r2SCAN+rVV10 predicts that one NO molecule in amorphous SiBCN with 8% H (modelled as Si28B24N54C8H10) (remark: not checked against measurements; the glass is a bond-switching model; the search can miss sites where the gas takes an electron or reacts; for the intact gas, which may also react with the glass; may be too low, as a cell with no path isn't counted; in some cells counted from a lower form of the glass, or what the saddle joins is unconfirmed, or the barrier is only a lower bound for its path, or the top is approximate, as no saddle converged, or a structure isn't fully relaxed, or another electronic state may be lower) has an activation energy for diffusion, from the most stable site to the top of the easiest path through the glass (median of 4 cells) of 1.17 eV and an E_diff incl. ZPE (top of easiest path through the glass vs. lowest site, median of 4 cells) of 1.21 eV.

PBE0-D3(BJ) on r2SCAN+rVV10 geometries predicts that one Ne atom in amorphous TiSi2O6 (at one cell's bottleneck, in a ring of 3 Ti, 4 Si and 7 O atoms, centred 2.22 Å from the nearest atom of the undisturbed glass, closest contact Ne to O 2.40 Å) (remark: not checked against measurements; a learned potential made the glass; counted from a lower form of the glass) has an energy barrier for diffusion along the easiest path through the glass (highest point minus lowest-energy site) of 0.58 eV.

PBE0-D3(BJ) on r2SCAN+rVV10 geometries predicts that one triplet O2 molecule in Nb₂O₅ in the amorphous state (at one cell's bottleneck, in a ring of 8 Nb and 8 O atoms, centred 1.94 Å from the nearest atom of the undisturbed glass, closest contact O to O 2.37 Å) (remark: not checked against measurements; a learned potential made the glass; bonds of the glass change; the search can miss sites where the gas takes an electron or reacts; a lower path may be missing; counted from a lower form of the glass) has an energy barrier for diffusion along the easiest path through the glass (highest point minus lowest-energy site) of 2.03 eV.

PBE0-D3(BJ) on r2SCAN+rVV10 geometries predicts that one N2 molecule in amorphous WO3 (at one cell's bottleneck, centred 2.89 Å from the nearest atom of the undisturbed glass, closest contact N to O 3.00 Å) (remark: not checked against measurements; a learned potential made the glass; its cells are open ones, with large voids; what the saddle joins is unconfirmed; a lower path may be missing; counted from a lower form of the glass; the top is approximate, as no saddle converged) has an energy barrier for diffusion along the easiest path through the glass (highest point minus lowest-energy site) of 0.02 eV.

r2SCAN on r2SCAN+rVV10 geometries gives one CH4 molecule in hydrogenated amorphous silicon carbonitride (SiCN:H) with 21% H (modelled as Si46N32C26H28) (at one cell's bottleneck, in a ring of 10 Si, 6 C and 4 N atoms, centred 1.82 Å from the nearest atom of the undisturbed glass, closest contact H to H 1.73 Å) (remark: not checked against measurements; the glass is a bond-switching model; for the intact gas, which may also react with the glass; counted from a lower form of the glass) an energy barrier for diffusion along the easiest path through the glass (highest point minus lowest-energy site) of 1.30 eV.